Calculated properties

## BiCu2Ca2Sb in P-4m2, no. 115
SevenNet-0 (machine-learned potential) results
c44: 14.61 GPa
ν_VRH: 0.338
longitudinal sound speed in the polycrystalline material: 3.400 km s⁻¹
v_t (polycrystal): 1.681 km s⁻¹
θ_D from the mean sound velocity: 193.9 K

## BaS (barium sulfide) in P63/mmc, no. 194, +4.5% shear strain between [0001] and [11-20]
HSE06 results
average nearest-neighbour interatomic distance: 3.132 Å
shortest bond length from S to its first coordination sphere: 3.132 Å
longest S bond length in the first coordination shell: 3.252 Å

## Ru4MoHf5 in P4/mmm, no. 123
HSE06 results
E_form: -0.79 eV/atom

## NiAlMo8W2 in P-1, no. 2
HSE06 results
average DOS within approximately ±0.4 eV of the Fermi level: 0.565 states/eV per atom

## AlMnLa3S7 in P63, no. 173, no spin
HSE12 results
calculated E_g: 0.59 eV

## In3WTi4 in P4/mmm, no. 123
PBEsol+DMFT results
calculated E_g: 0.00 eV

## BaIn2O4 in R-3m, +5.4% shear strain between [1-100] and [11-20]
r2SCAN+D3(BJ) results
electron band mass: 0.41 m_e

## PtRhIr2Ca4N4 in Fmmm, no. 69
PET-OMat-S (machine-learned potential) results
V/N: 16.9 Å3/atom

## PtTa in Pm-3m, no. 221
LDA results
average DOS within approximately ±0.2 eV of the Fermi level: 1.322 states/eV per atom
mean Fermi speed: 4.709 10⁵ m/s

## Ga4Ag2YCa in Amm2, no. 38, -3% uniaxial strain along [100]
PBEsol results
average DOS within approximately ±0.2 eV of the Fermi level: 0.301 states/eV per atom
E(ε) − E(0): 5.930 meV per atom
uniaxial stress (+ tensile, − compressive): -3.188 GPa

## ZnBeTe2 in Pm, no. 6, Pm order with 58% unlike pairs
PBEsol results
m_h* (harmonic average over directions): 0.342 m_e
energy difference ΔE with respect to the Pna21 ordered configuration: 9.082 meV per atom

## Hf2ZrVN4 in Pmmm, at 6 GPa
HSE06 results
total magnetic moment per atom: 0.25 μB per atom

## HfFePd6 in P4/mmm, -2.4% biaxial strain in the (001) plane, other dimensions held
PBEsol results
total magnetic moment per atom: 0.54 μB per atom

## CuPtZr4 in I422, no. 97, -1% biaxial strain in the (100) plane
EAM (force field) results
V/N: 19.5 Å3/atom

## Mo2WSe6 in P-6m2, no. 187, -3% biaxial strain in the (0001) plane
HSE06+D3 results
calculated E_g: 1.49 eV

## Zn3HgSe4 in I-42m, no. 121
PBEsol results
remark: doubtful
mean clamped-ion dielectric constant: 9.423
long-wavelength refractive index n_∞ averaged over polarisation directions: 3.070

## Hg2PdZr in P4/mmm, no. 123
r2SCAN results
average DOS within approximately ±0.2 eV of the Fermi level: 0.871 states/eV per atom

## Sc3SbO3 in C2/m, no. 12
PBEsol results
lowest zone-center optical phonon frequency (negative if imaginary): 77.02 1/cm

## CrPt2 in Immm
r2SCAN+rVV10 results
remark: not the ground state; doubtful
average DOS within approximately ±0.2 eV of the Fermi level: 0.824 states/eV per atom
mean Fermi speed: 3.809 10⁵ m/s

## In6Ag2AuPd in P2, no. 3
PBEsol results
reflectivity at 589 nm: 82.03 %
real part of the complex refractive index at 589 nm: 1.497
imaginary part of the refractive index at 589 nm: 5.204
real part of the complex refractive index at 193 nm: 0.592
imaginary part of the refractive index at 193 nm: 1.748

## Pb2SnTeO4Br2 in Amm2, no. 38, -1.2% biaxial strain in the (100) plane
HSE06 results
electron band mass: 0.32 m_e

## PtNiCoTa in F-43m, no. 216
HSE12s results
average DOS within approximately ±0.2 eV of the Fermi level: 0.487 states/eV per atom
mean Fermi speed: 3.322 10⁵ m/s

## Ni3Si (trinickel silicide) in Fm-3m, no. 225
HSE06 results
V/N: 10.5 Å3/atom

## Ga2InAg3Se6 in I-4, no. 82
r2SCAN+D3(BJ) results
remark: doubtful: it includes the strain energy of another functional's geometry
E_form: -0.51 eV/atom

## CuCoCa2O4 in Immm, no. 71, Immm order with 50% unlike pairs
PBEsol results
E_form: -1.78 eV/atom

## NiCo3Ca2Si4 in C222, no. 21
PBEsol results
remark: doubtful
average DOS within approximately ±0.2 eV of the Fermi level: 0.548 states/eV per atom

## Ta3Hf in Fm-3m, no. 225
AM05 results
calculated E_g: 0.00 eV

## Ni2MgCl6 in C2/m, no. 12
rVV10 results
remark: without LO-TO splitting
highest Γ-point phonon frequency: 325 1/cm

## elpasolite GaKCs2F6
HSE06 results
calculated E_g: 8.67 eV

## PdFeLa2Ge4 in Amm2, no. 38, spins ferromagnetic
LAK results
calculated E_g: 0.00 eV

## Hf2MoPt in P4/mmm
r2SCAN results
V/N: 18.0 Å3/atom

## SnAl4SiTe2 in I-4, no. 82
mBEEF results
m_h* (harmonic average over directions): 0.261 m_e